With PBEsol barriers and modes in the five-frequency model, we obtain for Sb in Cu at 360 °C and −0.5 GPa (remark: positive pressure is hydrostatic tension) a log10 of the solute diffusion coefficient in cm²/s of -15.89.
With PBEsol barriers and modes in the five-frequency model, we obtain for Sn in Cu at 425 °C a log10 of the solute diffusion coefficient in cm²/s of -14.89.